First-principles data

According to DFT-r2SCAN, the Ge_As defect (site 1 of 3) in Ga₇As₆Sb (Cm, monoclinic) (1 out of 12) has a computed maximum gap around the Fermi energy of 0.599 eV and a computed highest occupied to lowest unoccupied eigenvalue gap of 0.000 eV.

At the PET-OMat-S (machine-learned potential) level, the Ni_Ir defect in IrPdGe (P4/nmm, tetragonal) (1 out of 8) shows an energy of substitution of -0.6 eV.

According to DFT-r2SCAN, MgGe₂O₅ (C2/c, monoclinic) (remark: doubtful) has a harmonic mean of the directional hole effective masses of 2.984 m₀.

At the DFT-HSE06 level, a thin film exposing the (10-10) face of Y₃Sb₂Te (~11 Å thick ({211} of the parent cubic lattice), outermost Y replaced by Lu) shows a computed band-gap energy of 0.0 eV.

At the DFT (LDA) level, the Ga_P× defect (site 3 of 3) in Ga₈P₆AsSb (Amm2, orthorhombic) (32-atom cell, μi = μi(pure element)) (remark: doubtful: it includes the strain energy of another functional's geometry) shows a ΔEf of 1.8 eV.

According to rVV10, a neutral Ga-on-S antisite in Ga2SeS (R-3m) (32-atom cell) (remark: doubtful: the moment doesn't fit the electron count, so bands are partly filled on this k-mesh) has a net μ_spin per cell of 0.704 μB and a highest spin moment of any atom of 0.120 μB.

According to PBEsol+D3(BJ), the (11-20) surface plane of MgBe₂P₂ (P-3m1, trigonal) (film thickness 12.7 Å) has an ionization potential (IP) of 4.7 eV.

At the PET-MAD-S 1.6 (machine-learned potential) level, Sc₄Sb₂PS (Cmmm, orthorhombic) shows a shear sound speed (polycrystalline) of 3.319 km s⁻¹ and a θD^el of 389.7 K.

At the rVV10 level, a neutral Se vacancy (site 2 of 7) in WMo3SSe7 (P3m1) (36-atom cell) shows a computed maximum gap around the Fermi energy of 0.595 eV and a computed highest occupied to lowest unoccupied eigenvalue gap of 0.595 eV.

At the DFT-HSE06 level, the Ir_Ga× defect in Zr₄IrGa (P4/mcc, tetragonal) (24-atom supercell) shows a D(E) averaged from about 0.4 eV below to about 0.4 eV above EF of 0.967 states/eV per atom.

At the DFT (LDA) level, the Te_S× defect in La₂ScTe₂S₂ (I4/mmm, tetragonal) (35-atom cell, μi = μi(pure element)) (remark: doubtful: it includes the strain energy of another functional's geometry) shows a ΔEf of 2.3 eV.

According to DFT-PBEsol, the (100) surface plane of InPS₂Se₂ (C2, monoclinic) (film thickness 11.8 Å) has an ionization potential (IP) of 5.9 eV.

According to DFT-r2SCAN, the (100) surface plane of Zr₂PtGa₂ (P4/mbm, tetragonal) (film thickness 16.2 Å) has a specific surface energy of 2.0 J/m².

According to HISS, the (001) surface plane of Ag₄Cu₃ (C2/m, monoclinic) (film thickness 7.5 Å) has a computed band-gap energy of 0.0 eV.

At the DFT-PBEsol level, the (110) surface of La5InSe4 (I4/m) (13.7 Å film) shows a specific surface energy of 0.8 J/m².

According to DFT-HSE06, Re substituting for Mn in In2CuMnS4 (I-42m) (1 in 4) has a D(E) averaged from about 0.4 eV below to about 0.4 eV above EF of 0.227 states/eV per atom, a spin polarisation in the vicinity of the Fermi level of 1.58 %, a net μ_spin per cell of 13.49 μB and a highest spin moment of any atom of 4.376 μB.

According to MACE-MPA-0 (machine-learned potential), the (10-10) surface plane of Y₃PtAu₂In₃ (P-62m, hexagonal) (film thickness 6.6 Å) has a specific surface energy of 1.1 J/m².

At the DFT-PBEsol level, the (11-20) surface plane of LaRhGa (P6₃/mmc, hexagonal) (film thickness 8.7 Å) (remark: doubtful: the cells may differ in a second way, such as a distortion that only some of them made, so their differences needn't come from the stated change) shows a workfunction of 3.8 eV.

At the DFT-PBEsol level, MnCo₃Pt₇Ni₅ (Imm2, orthorhombic) shows a D(E) averaged from about 0.4 eV below to about 0.4 eV above EF of 1.331 states/eV per atom, a spin polarisation in the vicinity of the Fermi level of -32.18 %, a Voigt–Reuss–Hill shear modulus of 108.3 GPa, a Young's modulus E in the Hill approximation of 281.7 GPa, a highest spin moment of any atom of 3.322 μB and a Poisson's ratio (Voigt–Reuss–Hill average) of 0.301.

At the SOGGA level, SrGa₂Al (Pnma, orthorhombic) shows a D(E) averaged from about 0.4 eV below to about 0.4 eV above EF of 0.319 states/eV per atom.

At the DFT-PBEsol level, a thin film exposing the (101) face of CdO (with a thickness of about 10 Å) shows an ionization potential (IP) of 5.8 eV.

At the GW (G0W0@PBEsol) level, Ba2MgF6 (P-3m1) shows a computed band-gap energy of 10.7 eV.

According to DFT-r2SCAN, Bi₃AsSe₃O₄ (Amm2, orthorhombic) has a computed band-gap energy of 0.8 eV.

At the DFT-HSE06 level, Pt₂AgGa (P4/mmm, tetragonal) shows a D(E) averaged from about 0.4 eV below to about 0.4 eV above EF of 0.205 states/eV per atom.

According to DFT (LDA), the Ta_Zr defect (14-fold site) in Zr₆FeSb₂ (P31m, trigonal) (1 out of 18) has a D(E) averaged from about 0.4 eV below to about 0.4 eV above EF of 0.962 states/eV per atom.

At the DFT-PBEsol level, the (100) surface plane of MgPbS₂ (C2/m, monoclinic) (film thickness 14.0 Å) shows an ionization potential (IP) of 4.3 eV.

At the PET-OMAD-S (machine-learned potential) level, YRh₂Sn (P6₃/mmc, hexagonal) shows a Voigt–Reuss–Hill shear modulus of 45.00 GPa, a Young's modulus E in the Hill approximation of 120.8 GPa, an elastic modulus C11 of 209.6 GPa, an elastic modulus C12 of 114.9 GPa, an elastic modulus C13 of 89.78 GPa and an elastic modulus C33 of 158.0 GPa.

At the HSE06+D3(BJ) level, Li substituting for Ga in beta-GaSe (P63/mmc) (1 in 16) shows a computed maximum gap around the Fermi energy of 0.794 eV. In experiments on undoped GaSe (hexagonal, P63/mmc), the band gap is 2.09 eV.

According to DFT-r2SCAN, the (110) surface plane of CoGa₂Al₆ (Immm, orthorhombic) (film thickness 13.5 Å) has a specific surface energy of 1.0 J/m².

According to rVV10, Pd4Se2Te3S3 (P1) has a mass density of 6.653 g/cm^3, an average nearest-neighbor distance of 2.501 Å, a unit-cell parameter a of 6.353 Å, a length of lattice vector b of 6.414 Å, a lattice parameter c of 6.510 Å and a mean nearest-neighbour (NN) separation for sulfur of 2.203 Å.

According to DFT-r2SCAN, the (001) surface plane of Rb₂GeBr₂I₂ (I4/mmm, tetragonal) (film thickness 9.1 Å) has an electron affinity (EA) of 3.5 eV.

At the DFT-PBEsol level, a neutral Sn vacancy in ZnSnSiO5 (Amm2) (48-atom cell) shows an average outward breathing displacement of the defect's nearest neighbours of 0.123 Å and a maximum change in position of a host atom of 0.427 Å.